Computed values

Pt impurity at the Mo(110)/bcc-Ta(110) coincidence-site-lattice interface, most stable site, solute coverage 1 per 0.63 nm², surface-cell ratio 9:8, rotation angle 19.5°, Ta strain 1.1% and 1.1% by DFT (r2SCAN) (remark: an idealized interface, with no sites tried inside the Ta; an atom of the conductor has entered the other material) → nearest Ta neighbour distance from the Pt solute 2.67 Å, nearest Mo neighbour distance from the Pt solute 2.73 Å, Bader charge of the platinum solute -1.76 e, V_Vor(Pt solute) 16.7 Å³